{"compound": "gaseous Fe(CO)2(NO)", "system": "name: dicarbonyl(nitrosyl)iron", "method": "G0W0@ωB97X-D3(BJ)//ωB97X-D3(BJ)", "remark": "not checked against measurements; spin-contaminated", "E_B of occupied level 19 (numbered from the HOMO, degenerate levels grouped) [eV]": 22.1, "E_B of occupied level 20 (numbered from the HOMO, degenerate levels grouped) [eV]": 34.3, "E_B of occupied level 21 (numbered from the HOMO, degenerate levels grouped) [eV]": 35.4}